compound & space group & system & functional & remark & ⁷⁵As nuclear quadrupole coupling constant [MHz] & η$_Q$ & Voronoi spin population of the atom [electrons] & s-orbital spin population in the atom's PAW sphere [electrons] & l = 1 component of the spin population in the atom's PAW sphere [electrons] & d-projected spin magnetization within the atom's PAW sphere [electrons] \\
\hline
zinc-blende GaAs & F-43m & Be on Ga's site next to a vacancy of As, charge +1, spin 1/2, about Cs symmetry, nucleus: As with 4 Ga at 2.45 to 2.47 Å, 2.45 Å from the atom with the most spin & HSE06 hybrid DFT & this charge is never the stable one & 19.9 & 0.67 & 0.048 & 0.002 & 0.020 & 0.002 \\